According to isotropic Eliashberg theory in r²SCAN, Mg$_{2}$CuAl$_{3}$ [P6$_{3}$/mmc, no. 194] has a superconducting critical temperature T$_{c}$ (isotropic Migdal–Eliashberg, r2SCAN) of 0.2 K. At the isotropic Eliashberg theory in r²SCAN level, NdZn$_{3}$Pb [I4mm, no. 107] shows a superconducting critical temperature T$_{c}$ (isotropic Migdal–Eliashberg, r2SCAN) of 0.1 K. According to isotropic Eliashberg theory in r²SCAN, Sm$_{3}$Bi$_{4}$ [P4/nmm, no. 129] has a superconducting critical temperature T$_{c}$ (isotropic Migdal–Eliashberg, r2SCAN) of 5.4 K. At the isotropic Eliashberg theory in r²SCAN level, Hf$_{7}$Te$_{2}$S [R$\bar{3}$m, no. 166] shows a superconducting critical temperature T$_{c}$ (isotropic Migdal–Eliashberg, r2SCAN) of 2.6 K. According to isotropic Eliashberg theory in r²SCAN, Nb$_{2}$MoGe$_{2}$ [P4/mbm, no. 127] has a superconducting critical temperature T$_{c}$ (isotropic Migdal–Eliashberg, r2SCAN) of 5.1 K. At the isotropic Eliashberg theory in r²SCAN level, MgMoAl$_{2}$B$_{8}$ [P6/mmm, no. 191] shows a superconducting critical temperature T$_{c}$ (isotropic Migdal–Eliashberg, r2SCAN) of 2.8 K. According to isotropic Eliashberg theory in r²SCAN, Nb$_{2}$B$_{2}$C [P$\bar{6}$m2, no. 187] has a superconducting critical temperature T$_{c}$ (isotropic Migdal–Eliashberg, r2SCAN) of 8.7 K. According to isotropic Eliashberg theory in r²SCAN, Ti$_{2}$VAl$_{5}$B$_{16}$ [P6/mmm, no. 191] has a superconducting critical temperature T$_{c}$ (isotropic Migdal–Eliashberg, r2SCAN) of 0.2 K. At the isotropic Eliashberg theory in r²SCAN level, LiLaMg2 [Cmcm] shows a superconducting critical temperature T$_{c}$ (isotropic Migdal–Eliashberg, r2SCAN) of 0.5 K. At the isotropic Eliashberg theory in r²SCAN level, Ba4IrPt [R-3m] shows a superconducting critical temperature T$_{c}$ (isotropic Migdal–Eliashberg, r2SCAN) of 0.0 K. At the isotropic Eliashberg theory in r²SCAN level, Pr$_{2}$GaAl$_{2}$Ge [Pmm2, no. 25] shows a superconducting critical temperature T$_{c}$ (isotropic Migdal–Eliashberg, r2SCAN) of 0.2 K. According to isotropic Eliashberg theory in r²SCAN, Ti3TaS4 [P-6m2] has a superconducting critical temperature T$_{c}$ (isotropic Migdal–Eliashberg, r2SCAN) of 0.0 K.